HSE gives the F_i–Va_Ga center in hexagonal GaN (net magnetization 0 μB (q = -2), 1 μB (q = -3)) (remark: a lower electronic state was found; one charge is never the lowest (negative U); one vibration describes it poorly; from an extrapolated curve; such values missed their lab check) a HR factor, q = -3, starting at the q = -2 geometry of 120.
r²SCAN predicts that the Va_As–C_As center in zinc-blende GaAs (net magnetization 1 μB (q = -1), 0 μB (q = -2)) (remark: one charge is never the lowest (negative U); the pair isn't bound at some charges; one vibration describes it poorly; such values missed their lab check) has a HR factor, q = -1, starting at the q = -2 geometry of 56, an effective mode energy in charge state -1, one-dimensional -1/-2 configuration coordinate of 10 meV, a HR factor, q = -2, starting at the q = -1 geometry of 32 and an effective mode energy in charge state -2, one-dimensional -1/-2 configuration coordinate of 12 meV.
HISS gives the H_i–B_C center in 4H-SiC (C(k) site, total magnetization 1 μ_B (q = -1) and 0 μ_B (q = -2)) (remark: one charge is never the lowest (negative U); the pair isn't bound at some charges; one vibration describes it poorly; from an extrapolated curve; such values missed their lab check) a HR factor, q = -2, starting at the q = -1 geometry of 18.
DD-r²SCAN predicts that the Va_O–Al_Ga center in monoclinic Ga2O3 (O site with 3 Ga neighbours at a mean 1.91 Å and Ga site with 6 O neighbours at a mean 2.00 Å, magnetic moment 0 μ_B at q = +2 and 1 μ_B at q = +1, metastable configuration at q = +2) (remark: one charge is never the lowest (negative U); the pair isn't bound at some charges; one vibration describes it poorly; such values missed their lab check) has a HR factor, q = +2, starting at the q = +1 geometry of 100, an effective mode energy in charge state +2, one-dimensional +2/+1 configuration coordinate of 16 meV and an effective mode energy in charge state +1, one-dimensional +2/+1 configuration coordinate of 24 meV.